Computed values

compound	space group	functional	result
sodium silver gallium chloride NaAgGaCl5	C2/c, no. 15	r2SCAN+rVV10	average partial charge on sodium by Bader partitioning 0.88 e; average partial charge on silver by Bader partitioning 0.61 e; average partial charge on gallium by Bader partitioning 1.65 e; average partial charge on chlorine by Bader partitioning -0.63 e
VMo intermetallic	Imma, no. 74	r²SCAN	average partial charge on vanadium by Bader partitioning 0.59 e; average partial charge on molybdenum by Bader partitioning -0.59 e
rubidium sodium manganese chloride Rb3NaMnCl6	R-3m, no. 166	r2SCAN+U+rVV10	average partial charge on rubidium by Bader partitioning 0.87 e; average partial charge on sodium by Bader partitioning 0.88 e; average partial charge on manganese by Bader partitioning 1.43 e; average partial charge on chlorine by Bader partitioning -0.82 e
sodium indium gallium oxide Na3In2GaO6	C2/m, no. 12	r²SCAN	average partial charge on sodium by Bader partitioning 0.87 e; average partial charge on indium by Bader partitioning 1.88 e; average partial charge on gallium by Bader partitioning 1.93 e; average partial charge on oxygen by Bader partitioning -1.38 e
Ra2HfS4	I4/mmm	r2SCAN+rVV10	average partial charge on radium by Bader partitioning 1.55 e; average partial charge on hafnium by Bader partitioning 2.25 e; average partial charge on sulfur by Bader partitioning -1.34 e
Bi2O6SrTe	R3, no. 146	r²SCAN	average partial charge on strontium by Bader partitioning 1.65 e; average partial charge on bismuth by Bader partitioning 1.89 e; average partial charge on tellurium by Bader partitioning 2.33 e; average partial charge on oxygen by Bader partitioning -1.29 e
Na2Cu2MnTe4	C2/m	r²SCAN	average partial charge on sodium by Bader partitioning 0.86 e; average partial charge on copper by Bader partitioning 0.19 e; average partial charge on manganese by Bader partitioning 0.98 e; average partial charge on tellurium by Bader partitioning -0.77 e
SrHg2	P6/mmm	r²SCAN	average partial charge on strontium by Bader partitioning 1.42 e; average partial charge on mercury by Bader partitioning -0.71 e
BiBr2Cl	C2/m, no. 12	r2SCAN+rVV10	average partial charge on bismuth by Bader partitioning 1.59 e; average partial charge on bromine by Bader partitioning -0.50 e; average partial charge on chlorine by Bader partitioning -0.59 e
IrSe4Te	C2/m, no. 12	r2SCAN+rVV10	average partial charge on iridium by Bader partitioning 0.28 e; average partial charge on tellurium by Bader partitioning 0.77 e; average partial charge on selenium by Bader partitioning -0.26 e
CdTe	Pbca	r2SCAN+rVV10	average partial charge on cadmium by Bader partitioning 0.62 e; average partial charge on tellurium by Bader partitioning -0.62 e
Sc2ZrCu3 intermetallic	Cmmm, no. 65	r²SCAN	average partial charge on scandium by Bader partitioning 1.49 e; average partial charge on zirconium by Bader partitioning 1.28 e; average partial charge on copper by Bader partitioning -1.42 e
C30H28N2O14Zn3	P-1	r2SCAN+rVV10	average partial charge on nitrogen by Bader partitioning -1.33 e; average partial charge on hydrogen by Bader partitioning 0.16 e; average partial charge on zinc by Bader partitioning 1.42 e; average partial charge on carbon by Bader partitioning 0.39 e; average partial charge on oxygen by Bader partitioning -1.26 e
CuInS2	R3m	r²SCAN	average partial charge on copper by Bader partitioning 0.52 e; average partial charge on indium by Bader partitioning 1.36 e; average partial charge on sulfur by Bader partitioning -0.94 e
NaSbTeS	R3m	r2SCAN+rVV10	average partial charge on sodium by Bader partitioning 0.85 e; average partial charge on antimony by Bader partitioning 0.97 e; average partial charge on tellurium by Bader partitioning -0.71 e; average partial charge on sulfur by Bader partitioning -1.11 e
O8RuS2	C2/m, no. 12	r2SCAN+rVV10	average partial charge on ruthenium by Bader partitioning 1.93 e; average partial charge on sulfur by Bader partitioning 3.97 e; average partial charge on oxygen by Bader partitioning -1.23 e
lanthanum scandium sulfide LaSc2S3	P-3m1, no. 164	r²SCAN	average partial charge on lanthanum by Bader partitioning 1.36 e; average partial charge on scandium by Bader partitioning 1.68 e; average partial charge on sulfur by Bader partitioning -1.57 e
barium strontium calcium telluride Ba2Sr3CaTe6	C2/m, no. 12	r2SCAN+rVV10	average partial charge on barium by Bader partitioning 1.39 e; average partial charge on strontium by Bader partitioning 1.49 e; average partial charge on calcium by Bader partitioning 1.51 e; average partial charge on tellurium by Bader partitioning -1.46 e
C4H17B11	P21/m, no. 11	r2SCAN+rVV10	average partial charge on carbon by Bader partitioning -0.50 e; average partial charge on hydrogen by Bader partitioning -0.36 e; average partial charge on boron by Bader partitioning 0.74 e
gadolinium copper germanide Gd3Cu4Ge4	Immm, no. 71	r²SCAN	average partial charge on gadolinium by Bader partitioning 1.53 e; average partial charge on copper by Bader partitioning -0.22 e; average partial charge on germanium by Bader partitioning -0.92 e
Nb2RhPd intermetallic	P4/mmm, no. 123	r²SCAN	average partial charge on niobium by Bader partitioning 0.96 e; average partial charge on rhodium by Bader partitioning -1.02 e; average partial charge on palladium by Bader partitioning -0.91 e
silver copper osmium chloride AgCuOsCl6	P-31c, no. 163	r²SCAN	average partial charge on silver by Bader partitioning 0.68 e; average partial charge on copper by Bader partitioning 0.87 e; average partial charge on osmium by Bader partitioning 1.38 e; average partial charge on chlorine by Bader partitioning -0.49 e
cesium scandium plutonium telluride Cs3Sc2PuTe6	C2/m, no. 12	r2SCAN+rVV10	average partial charge on cesium by Bader partitioning 0.75 e; average partial charge on scandium by Bader partitioning 1.73 e; average partial charge on plutonium by Bader partitioning 1.61 e; average partial charge on tellurium by Bader partitioning -1.22 e
thallium protactinium telluride Tl5PaTe5	C2/m, no. 12	r2SCAN+rVV10	average partial charge on thallium by Bader partitioning 0.43 e; average partial charge on protactinium by Bader partitioning 1.87 e; average partial charge on tellurium by Bader partitioning -0.81 e
Cs2F10H4Pd	P21/c, no. 14	r²SCAN	average partial charge on cesium by Bader partitioning 0.96 e; average partial charge on palladium by Bader partitioning 1.90 e; average partial charge on hydrogen by Bader partitioning 0.75 e; average partial charge on fluorine by Bader partitioning -0.68 e
MnRh4Al5 intermetallic	P4/mmm, no. 123	r²SCAN	average partial charge on manganese by Bader partitioning -0.62 e; average partial charge on rhodium by Bader partitioning -2.14 e; average partial charge on aluminum by Bader partitioning 1.84 e
lanthanum carbide La2C	R-3m, no. 166	r2SCAN+rVV10	average partial charge on lanthanum by Bader partitioning 0.98 e; average partial charge on carbon by Bader partitioning -1.96 e
Ba2CaReO6	Fm-3m	r²SCAN	average partial charge on barium by Bader partitioning 1.60 e; average partial charge on calcium by Bader partitioning 1.56 e; average partial charge on rhenium by Bader partitioning 2.85 e; average partial charge on oxygen by Bader partitioning -1.27 e
C9H20ClO3PV	P-1, no. 2	r2SCAN+rVV10	average partial charge on vanadium by Bader partitioning 2.03 e; average partial charge on hydrogen by Bader partitioning 0.04 e; average partial charge on carbon by Bader partitioning -0.16 e; average partial charge on phosphorus by Bader partitioning 2.90 e; average partial charge on oxygen by Bader partitioning -1.17 e; average partial charge on chlorine by Bader partitioning -0.67 e
Ca2BiO4	Pbam	r²SCAN	average partial charge on calcium by Bader partitioning 1.58 e; average partial charge on bismuth by Bader partitioning 2.13 e; average partial charge on oxygen by Bader partitioning -1.32 e
barium gallium aluminum germanide Ba3GaAlGe2	Imm2, no. 44	r²SCAN	average partial charge on barium by Bader partitioning 1.17 e; average partial charge on gallium by Bader partitioning -0.89 e; average partial charge on aluminum by Bader partitioning 0.82 e; average partial charge on germanium by Bader partitioning -1.72 e
ZrMnAl5	P4/mmm	r²SCAN	average partial charge on zirconium by Bader partitioning 1.04 e; average partial charge on manganese by Bader partitioning -2.73 e; average partial charge on aluminum by Bader partitioning 0.34 e